Computed values

When Ba on the Rb site in CsRb₂MgBr₅ (space group No. 71) (1-in-8 replacement) is calculated with MACE-MPA-0 (machine-learned potential), the substitution energy E_sub is -1.0 eV. We ran HSE06 hybrid DFT on a (112̄0)-oriented Ba₂Au₃ surface (space group No. 166) (film thickness 11.9 Å) (remark: doubtful: it includes the strain energy of another functional's geometry) and found that its surface formation energy is 0.5 J/m2. We ran HSE06 hybrid DFT on Ni on the Au site (site 1 of 3) in PtAu₃ (space group No. 25) (1-in-24 replacement) and found that its substitution energy E_sub is 0.5 eV. When a neutral Sb vacancy in Al4As3Sb (space group Amm2) (48-atom cell, from the pure elements) is calculated with PET-OMAD-S (machine-learned potential), the formation energy E_f is 2.6 eV. We ran DFT-LDA on neutral antisite Ni on the Se sublattice in a sheet of Ni₅SiSe₂ (32 atoms per supercell) (remark: doubtful) and found that its total spin moment per cell is 0.000 μB. When Ge₃Si₂C (space group No. 156) is calculated with HSE06 hybrid DFT, the N(E) within ~0.4 eV of E_F is 0.071 states/eV per atom. When Ni₆Au₂Sn₇Pb₅ (space group No. 6) is calculated with DFT (PBEsol), the formation energy from the elements is -0.1 eV per atom. When a sheet of CoTeS (space group No. 156) (1 monolayer) is calculated with rVV10, the formation energy from the elements is -0.1 eV per atom. We ran PET-MAD-S 1.6 (machine-learned potential) on In3GaBNP4 (space group Cm) and found that its formation energy from the elements is -0.2 eV per atom. When a (100)-oriented ordered CdSe₀.₅Te₀.₅ surface (space group No. 129) (film thickness 8.3 Å) is calculated with r2SCAN meta-GGA, the mean nearest-neighbour distance is 2.644 Å, the extent of the slab's atomic coordinates along the surface normal is 8.235 Å and the minimum atomic pair distance r_min is 2.579 Å. We ran DFT (PBEsol) on a (001)-oriented ε-iron monosilicide surface (space group No. 198) (film thickness 8.8 Å) (remark: doubtful) and found that its surface formation energy is 2.6 J/m2. We ran PBEsol+D3(BJ) on a sheet of BiSbSeTe₂ (space group No. 160) (1 monolayer) and found that its electron band mass is 0.09 m_0. When CaThBr6 (space group Pmma) is calculated with RS-DDH, the calculated width of the largest electronic gap close to E_F is 3.910 eV and the calculated HOMO-LUMO energy gap ΔE_HL is 3.910 eV. We ran HSE12s on a (110)-oriented Y₃Co₂Ni surface (space group No. 123) (film thickness 7.0 Å) and found that its calculated energy band gap is 0.0 eV. When hexagonal close-packed nickel is calculated with PBEsol+DMFT, the largest screened d-shell local moment in the paramagnetic phase is 0.325 μB, the maximum instantaneous local moment of a d shell is 1.040 μB and the quasiparticle mass renormalization is 2.268. We ran HSE06 hybrid DFT on a (101̄0)-oriented GdLa₂O₃ surface (space group No. 164) (film thickness 6.1 Å) (remark: doubtful: it includes the strain energy of another functional's geometry) and found that its surface formation energy is 1.0 J/m2. We ran r2SCAN meta-GGA on a (112̄0)-oriented La₂Cu₂GeSn surface (space group No. 187) (film thickness 8.8 Å) and found that its surface formation energy is 1.2 J/m2. We ran r2SCAN+rVV10 on Au on the Cu site in NiAs-type SnCu (space group No. 194) (1-in-16 replacement) and found that its substitution energy E_sub is -0.2 eV. We ran r2SCAN+rVV10 on the (100) surface of Rb2MnHgCl6 (space group Fm-3m) (14.4 Å film) (remark: not the ground state) and found that its largest atomic spin magnetic moment is 4.477 μB. When TiNbSe4 (space group C2/m) is calculated with DFT (PBEsol), the a-axis length is 15.09 Å, the cell parameter along the b axis is 5.071 Å, the c lattice constant is 7.799 Å, the calculated density is 5.379 g/cc, the mean nearest-neighbour distance is 2.488 Å and the conventional unit cell angle β is 109.2 °. We ran r2SCAN meta-GGA on Be on the Cu site in 2H β-CuCNS (1-in-8 replacement) and found that its a-axis length is 3.731 Å, its c lattice constant is 10.88 Å, its mean distance between the dopant and the closest atom is 1.571 Å and its relative change in mean atomic volume is -3.277 %. When P on the S site in AgBiSF₂ (space group No. 63) (1-in-6 replacement) is calculated with r2SCAN meta-GGA, the total spin moment per cell is 1 μB and the largest atomic spin magnetic moment is 0.397 μB. We ran DFT (PBEsol) on a (110)-oriented LiScAuAl surface (space group No. 216) (film thickness 4.5 Å) and found that its surface formation energy is 1.4 J/m2. When Sn on the Al site (15-fold site) in Nb₃CrAl₂C₂ (space group No. 156) (1-in-8 replacement) is calculated with PET-OMAD-S (machine-learned potential), the substitution energy E_sub is 0.2 eV. When a (112̄0)-oriented ordered Zr₀.₅Ti₀.₅B₂ surface (space group No. 191) (film thickness 9.3 Å) is calculated with HSE12s, the work function is 4.2 eV. We ran DFT (PBEsol) on VMo₄GeSi₂ (space group No. 140) (remark: without LO-TO splitting) and found that its highest optical phonon frequency at Γ is 410 cm-1. When a (001)-oriented FeCu₈ surface (space group No. 139) (film thickness 3.5 Å) is calculated with DFT (PBEsol) (remark: not the ground state), the surface formation energy is 1.9 J/m2. When neutral antisite Pt on the Pd sublattice in MgPt₄Pd₄ (space group No. 139) (27 atoms per supercell) is calculated with r2SCAN meta-GGA, the N(E) within ~0.4 eV of E_F is 0.962 states/eV per atom. When a neutral Ta vacancy in Ta2Pt9Ni (space group P4/mmm) (24-atom cell) is calculated with r2SCAN meta-GGA, the mean outward relaxation of the nearest neighbours around the defect is -0.009 Å and the maximum host-atom displacement Δr_max is 0.147 Å. We ran DFT (PBEsol) on a (010)-oriented Y₂FeNiGe₄ surface (space group No. 38) (film thickness 10.2 Å) (remark: doubtful) and found that its N(E) within ~0.2 eV of E_F is 0.631 states/eV per atom, its electron spin polarization in an energy window around E_F is -8.58 % and its largest atomic spin magnetic moment is 2.169 μB. We ran HSEsol on HfNbSnS₆ (space group No. 149) and found that its N(E) within ~0.2 eV of E_F is 0.150 states/eV per atom. When a (101̄1)-oriented SrMg₂As₂ surface (space group No. 164) (film thickness 10.1 Å) is calculated with DFT-LDA (remark: doubtful: it includes the strain energy of another functional's geometry), the surface formation energy is 0.7 J/m2.